Simulation summary

Task: estimate the WC result for C substituting for N in AlN [Fm-3m] (3.7% C) (remark: doubtful: the moment doesn't fit the electron count, so bands are partly filled on this k-mesh).
Answer: total spin moment m_s of the cell 0.782 μB and highest spin magnetic moment among all atomic sites 0.268 μB